formula & space group & case & functional & remark & result \\
\hline
hafnon (HfSiO$_{4}$) & - & (1 1 0) facet, film thickness 7.0 Å & MACE-MPA-0 (machine-learned potential) & - & surface energy 1.23 J/m2 \\
monoclinic MgC$_{2}$ & C2/m & - & BEEF-vdW & - & hole mass (harmonic mean over directions) 1.551 m_e \\
Ge5Si3C6 & P1 & neutral Ge interstitial, 28-atom cell & PBEsol+D3(BJ) & - & density of states within about 0.4 eV of the Fermi level 0.104 states/eV per atom \\
TaNbSn & I4mm & (100) surface, 3.5 Å film & PBEsol+DMFT & - & largest lasting moment of a d shell in the paramagnet 0.132 μB; largest instantaneous moment of a d shell 1.772 μB; mass enhancement of the quasiparticles 1.079 \\
rhombohedral Pt$_{4}$B & R$\bar{3}$m & - & HSE06 & doubtful: it includes the strain energy of another functional's geometry & formation energy -0.22 eV/atom \\
monoclinic La$_{3}$Al$_{4}$Ge$_{2}$ & C2/m & Bi-for-Ge substitution, substituted fraction x = 1/6 & r2SCAN & - & lattice constant a 11.73 Å; lattice constant b 4.375 Å; lattice constant c 8.806 Å; mean distance from the doped site to its 3 nearest neighbours 2.714 Å; change in volume per atom 1.817 % \\
orthorhombic NbV$_{2}$W$_{3}$Mo$_{6}$(0 1 0) surface & Cmmm & film thickness 4.7 Å & HSE06 & - & density of states within about 0.2 eV of the Fermi level 0.943 states/eV per atom \\
monoclinic Pd$_{2}$Au$_{2}$Cu(1 1 0) surface & C2/m & film thickness 7.1 Å & optB88-vdW & doubtful: it includes the strain energy of another functional's geometry & surface energy 1.61 J/m2 \\
La3P2 & R-3m & (11-20) surface, 8.3 Å film & PBEsol & - & work function 2.79 eV \\
CuAl3 & I4/mmm & Hg substituting for Al (site 1 of 2), 1 in 24 & r2SCAN+SOC & - & substitution energy 0.45 eV \\
Ba2Ag2Cu2SeS3 & Cm & - & HSE06 & - & mean distance from Se to its nearest neighbour 2.298 Å; mean distance from S to its nearest neighbour 2.179 Å \\
tetragonal Fr$_{2}$MoOCl$_{5}$ & I4mm & neutral O-site vacancy, 36-atom cell, chemical potentials of the pure elements & SOGGA & doubtful: it includes the strain energy of another functional's geometry & formation energy 3.67 eV \\